DFT results

compound, case, method, remark, initial-state O 1s core-level binding energy shift relative to the O average in the defect-free film [eV], initial-state O 1s core-level shift (CLS) from the same atom's binding energy in the pristine structure [eV]
InGaZnO₄ quenched into the amorphous state at 270 K ps⁻¹, "O atom (bonded to 2 Ga and 1 Zn; 2.79 Å from the defect) at an O vacancy holding two H (charge +2; as one H on metal and a hydroxyl; the missing O was bonded to 1 In, 1 Ga and 2 Zn; nearest metals Ga at 1.8 Å, In at 2.1 Å, Zn at 2.4 Å, Zn at 2.5 Å and In at 3.5 Å)", r2SCAN meta-GGA, "not checked against measurements; a learned potential made the glass; without the cell's charged background, about 0.2 eV higher per unit of positive charge; with the core hole its sign may differ", 0.72, 0.25